Calculated properties

When a Ga dangling bond (backed by three As) with Mg in place of the Ga near the interface of Al2O3 on In0.5Ga0.5As(110) (0.8 Å into the In0.5Ga0.5As from interface 2, the lower (110) face of In0.5Ga0.5As against Al2O3) is calculated with HSE06 (remark: one site in one model; shallow levels aren't counted), the thermodynamically stable charge state for all Fermi levels in the In0.5Ga0.5As gap is 0.00 e.